1. GeBiSbTe₄ (space group Cm): rev-vdW-DF2 (remark: doubtful: the gap is so narrow that the bands may be inverted) conduction-band effective mass 0.18 m₀
2. chalcopyrite AGS, biaxially strained by +3.6% in the (100) plane, cell otherwise fixed: HSE06 conduction-band effective mass 0.18 m₀
3. RbCd₂Zn₂As₃ (space group P4̄m2): PBEsol (remark: doubtful: the gap is so narrow that the bands may be inverted) conduction-band effective mass 0.18 m₀
4. SiCl₂F₃I (space group Cmce), P = 1 GPa: N12 conduction-band effective mass 1.70 m₀
5. C₈H₈ClNO₆ (space group P1̄), P = 4 GPa: LDA conduction-band effective mass 2.24 m₀
6. Li₂MgBr₄ (space group Cmmm): HSE06 conduction-band effective mass 0.31 m₀
7. C₆H₁₀Cl₄N₄Pt (space group P1̄): r²SCAN+D3(BJ) conduction-band effective mass 2.61 m₀
8. C₁₄H₈S₆ (space group P2₁/c), P = 4 GPa: PBEsol+D3(BJ) conduction-band effective mass 1.63 m₀
9. C₄H₉NO₂Se (space group P1̄), under uniaxial strain of -1% in the [010] direction: rVV10 (remark: doubtful) conduction-band effective mass 2.26 m₀
10. Ga₂AlB₂As₅ (space group Cm), (010) in-plane biaxial strain of +1%: r2SCAN conduction-band effective mass 0.34 m₀
11. ZrMnO4 (space group P21/c), at 1.5 GPa: PBEsol (remark: doubtful) conduction-band effective mass 0.65 m₀
12. C₁₀H₁₅N₃S₈ (space group P1): rVV10 (remark: doubtful) conduction-band effective mass 3.07 m₀